Simulation summary

one Ru atom on free-standing monolayer h-BN with a Stone-Wales defect, at its deepest site by r2SCAN+rVV10 (remark: the atom heals the defect) → height above the sheet's mid-plane 1.80 Å, Bader charge of Ru 0.23 e, Hirshfeld moment of Ru 1.86 μB, net spin moment 2 μB, shortest Ru-B distance 2.29 Å, shortest Ru-N distance 2.35 Å